Calculated properties

With DFT-LDA, we obtain for rhombohedral Ga₅Al₂PAs₆ (space group R3m, #160) a theoretical minimum direct band gap of 0.710 eV.

With DD-r²SCANH, we obtain for monoclinic ordered MgBr₀.₅I₁.₅ (space group Pm, #6) (uniaxially strained by +3% along [010]) a theoretical minimum direct band gap of 5.705 eV.